First-principles data

Calculations on a freestanding (111)-oriented monoclinic Hf<sub>0.5</sub>Zr<sub>0.5</sub>O<sub>2</sub> (P21/c) thin film with a thickness of 5 cation layers (alternating planes of hafnium and zirconium, uptake of 5 H<sub>2</sub>O per 49 Å² cell on each face) with r²SCAN+rVV10 (remark: not checked against measurements; some molecules are loosely bound and turn easily; sensitive to the arrangement of H; the k-mesh can miss a band edge) yield an EA (bulk band edge, higher-vacuum-level surface) of 1.21 eV and a χ (bulk CBM, lower-E<sub>vac</sub> side) of 1.12 eV. Calculations on a free-standing (101) film of 5 cation layers cut from monoclinic (P21/c) HfO2 (bare) with one-shot HSE06 on r²SCAN+rVV10 orbitals and geometries (remark: not checked against measurements; the k-mesh can miss a band edge) yield an EA (bulk band edge, higher-vacuum-level surface) of 2.39 eV and a χ (bulk CBM, lower-E<sub>vac</sub> side) of 1.66 eV. Calculations on a free-standing α-PbO<sub>2</sub>-type (Pbcn) TiO<sub>2</sub>(110) slab with 6 cation layers (bare slab, Miller indices for a 4.5 × 5.5 × 4.9 Å cell) with one-shot HSE06 on r²SCAN+rVV10 orbitals and geometries (remark: not checked against measurements; one-shot gaps come out too wide in this compound; the k-mesh can miss a band edge) yield a bulk-referenced electron affinity (average of the two surfaces) of 3.58 eV. Calculations on a slab model of the tetragonal ZrO<sub>2</sub> (101) surface (P42/nmc, free-standing, 2 cation layers) (bare slab, Miller indices for a 3.6 × 3.6 × 5.2 Å cell) with HSE06 on r²SCAN+rVV10 geometries (remark: not checked against measurements; the k-mesh can miss a band edge) yield a bulk-referenced electron affinity (average of the two surfaces) of 2.61 eV.